We ran DFT-HSE06 on a neutral vacant vanadium site (Va_V) (6-fold site) in GaV3C2 (space group P63/mmc, hexagonal) (supercell of 48 atoms) and found that its density of states within about 0.4 eV of the Fermi level is 0.377 states/eV per atom.

We ran DFT-HSE06 on the tetragonal molybdenum monoboride (1 0 0) surface (6.2-Å-thick slab) and found that its density of states within about 0.2 eV of the Fermi level is 0.398 states/eV per atom.

When substitutional Cr on the Sc site (CrSc) (site 3 of 3) in B-type scandium oxide (space group C2/m, monoclinic) (1-in-12 replacement) is calculated with r²SCAN+rVV10, the net spin moment of the cell is 3 μB and the largest spin moment on one atom is 2.540 μB.

We ran DFT (LDA) on HfV3Ga2N2 (space group P3m1) and found that its density of states within about 0.4 eV of the Fermi level is 0.691 states/eV per atom.

We ran DFT-r2SCAN on the (110) surface of TaOsSb (space group F-43m) (8.7 Å film) and found that its work function is 4.31 eV.

We ran DFT-r2SCAN on substitutional Sc on the Ti site (ScTi) (next to 7 Co and 7 Ti) in Co3Ti4 (space group R-3, rhombohedral) (1-in-16 replacement) and found that its substitution energy is 0.25 eV.

We ran DFT-PBEsol on Sn2PtPd2 (space group Cmc21, orthorhombic) and found that its density of states within about 0.2 eV of the Fermi level is 0.364 states/eV per atom, its shear modulus (Hill average) is 38.53 GPa, its Young's modulus (Hill average) is 105.8 GPa, its Poisson's ratio (Hill average) is 0.373, its longitudinal speed of sound in a polycrystal is 3.933 km/s and its transverse speed of sound in a polycrystal is 1.770 km/s.

We ran DFT-r2SCAN on substitutional Ga on the Cu site (GaCu) in ZnCu2Au (space group Pmmm, orthorhombic) (1-in-16 replacement) and found that its substitution energy is 0.03 eV.